DFT results

Within LDA, the CdHg4SSe4(100) surface (I-4m2) (slab thickness = 8.6 Å) is found to have an ionization potential of 5.53 eV.